First-principles data

Crystal & Space group & Theory & Result \\
\hline
CaInGa & No. 187 & r²SCAN & elastic stiffness constant C$_{11}$ 108 GPa; elastic stiffness constant C$_{12}$ 38.8 GPa; elastic stiffness constant C$_{13}$ 20.5 GPa; elastic stiffness constant C$_{33}$ 81.1 GPa; elastic stiffness constant C$_{44}$ 49.6 GPa \\
Pd$_{6}$AuIn$_{8}$ & No. 148 & r²SCAN & elastic stiffness constant C$_{11}$ 151 GPa; elastic stiffness constant C$_{12}$ 86.4 GPa; elastic stiffness constant C$_{13}$ 77.1 GPa; elastic stiffness constant C$_{33}$ 192 GPa; elastic stiffness constant C$_{44}$ 35.1 GPa; elastic stiffness constant C$_{14}$ -0.5 GPa \\
Mg$_{4}$IrCu & No. 97 & r²SCAN & elastic stiffness constant C$_{11}$ 108 GPa; elastic stiffness constant C$_{12}$ 68.0 GPa; elastic stiffness constant C$_{13}$ 42.5 GPa; elastic stiffness constant C$_{33}$ 136 GPa; elastic stiffness constant C$_{44}$ 42.3 GPa; elastic stiffness constant C$_{66}$ 61.8 GPa \\
In$_{2}$Nb$_{3}$S$_{6}$ & No. 155 & r²SCAN+rVV10 & elastic stiffness constant C$_{11}$ 151 GPa; elastic stiffness constant C$_{12}$ 39.6 GPa; elastic stiffness constant C$_{13}$ 9.6 GPa; elastic stiffness constant C$_{33}$ 27.5 GPa; elastic stiffness constant C$_{44}$ 16.6 GPa; elastic stiffness constant C$_{14}$ 0.9 GPa \\
LaCoIr$_{2}$Al$_{4}$ & No. 166 & r²SCAN & elastic stiffness constant C$_{11}$ 262 GPa; elastic stiffness constant C$_{12}$ 92.1 GPa; elastic stiffness constant C$_{13}$ 63.2 GPa; elastic stiffness constant C$_{33}$ 170 GPa; elastic stiffness constant C$_{44}$ 67.6 GPa; elastic stiffness constant C$_{14}$ -26.4 GPa \\
BaIr2Al5 & Immm & r²SCAN & elastic stiffness constant C$_{11}$ 140 GPa; elastic stiffness constant C$_{12}$ 27.6 GPa; elastic stiffness constant C$_{13}$ -12.0 GPa; elastic stiffness constant C$_{22}$ 164 GPa; elastic stiffness constant C$_{23}$ 41.2 GPa; elastic stiffness constant C$_{33}$ 81.6 GPa \\
Zr$_{2}$Rh$_{3}$Ir$_{3}$ & No. 47 & r²SCAN & elastic stiffness constant C$_{11}$ 397 GPa; elastic stiffness constant C$_{12}$ 204 GPa; elastic stiffness constant C$_{13}$ 179 GPa; elastic stiffness constant C$_{22}$ 386 GPa; elastic stiffness constant C$_{23}$ 189 GPa; elastic stiffness constant C$_{33}$ 402 GPa \\
BaGa$_{2}$As$_{2}$ & No. 14 & r²SCAN+rVV10 & elastic stiffness constant C$_{44}$ 43.5 GPa; elastic stiffness constant C$_{55}$ 38.8 GPa; elastic stiffness constant C$_{66}$ 27.0 GPa; elastic stiffness constant C$_{15}$ -22.9 GPa; elastic stiffness constant C$_{25}$ 10.6 GPa; elastic stiffness constant C$_{35}$ -4.0 GPa \\
ordered Y$_{2}$BiSb$_{0.5}$As$_{0.5}$ & No. 10 & r²SCAN+rVV10 & elastic stiffness constant C$_{11}$ 119 GPa; elastic stiffness constant C$_{12}$ 33.9 GPa; elastic stiffness constant C$_{13}$ 47.3 GPa; elastic stiffness constant C$_{22}$ 118 GPa; elastic stiffness constant C$_{23}$ 47.4 GPa; elastic stiffness constant C$_{33}$ 106 GPa \\
Ba$_{2}$Zn(PO$_{4}$)$_{2}$ & No. 12 & r²SCAN & elastic stiffness constant C$_{11}$ 112 GPa; elastic stiffness constant C$_{12}$ 49.8 GPa; elastic stiffness constant C$_{13}$ 40.6 GPa; elastic stiffness constant C$_{22}$ 167 GPa; elastic stiffness constant C$_{23}$ 27.0 GPa; elastic stiffness constant C$_{33}$ 100 GPa \\
Sr3Mg3Zn8 & Immm & r²SCAN & elastic stiffness constant C$_{44}$ 27.0 GPa; elastic stiffness constant C$_{55}$ 16.7 GPa; elastic stiffness constant C$_{66}$ 34.8 GPa \\
Sr$_{3}$Al$_{2}$N$_{4}$ & No. 15 & r²SCAN & elastic stiffness constant C$_{11}$ 172 GPa; elastic stiffness constant C$_{12}$ 67.8 GPa; elastic stiffness constant C$_{13}$ 66.9 GPa; elastic stiffness constant C$_{22}$ 184 GPa; elastic stiffness constant C$_{23}$ 58.9 GPa; elastic stiffness constant C$_{33}$ 166 GPa \\
Sb$_{3}$SeS$_{3}$ & No. 2 & r²SCAN+rVV10 & elastic stiffness constant C$_{45}$ 3.2 GPa; elastic stiffness constant C$_{46}$ -0.8 GPa; elastic stiffness constant C$_{56}$ 0.9 GPa \\
Mg$_{6}$Ir$_{2}$Pd & No. 164 & r²SCAN & elastic stiffness constant C$_{11}$ 174 GPa; elastic stiffness constant C$_{12}$ 74.5 GPa; elastic stiffness constant C$_{13}$ 40.2 GPa; elastic stiffness constant C$_{33}$ 178 GPa; elastic stiffness constant C$_{44}$ 38.9 GPa; elastic stiffness constant C$_{14}$ -18.3 GPa \\
AlMoO$_{4}$ & No. 65 & r²SCAN+U & elastic stiffness constant C$_{44}$ 163 GPa; elastic stiffness constant C$_{55}$ 128 GPa; elastic stiffness constant C$_{66}$ 75.8 GPa \\
Mg$_{5}$Zn$_{4}$Ga & No. 123 & r²SCAN & elastic stiffness constant C$_{11}$ 68.0 GPa; elastic stiffness constant C$_{12}$ 49.4 GPa; elastic stiffness constant C$_{13}$ 52.0 GPa; elastic stiffness constant C$_{33}$ 65.1 GPa; elastic stiffness constant C$_{44}$ 40.8 GPa; elastic stiffness constant C$_{66}$ 45.2 GPa \\